{"formula": "GaAl₂P₂N", "sg": "Imm2", "xc": "PET-OMat-S (machine-learned potential)", "volume [Å^3/atom]": 17.1}
{"formula": "InGaAl₂N₄", "sg": "I4̄", "case": "under 7.5 GPa", "xc": "PET-OMAD-S (machine-learned potential)", "volume [Å^3/atom]": 11.4}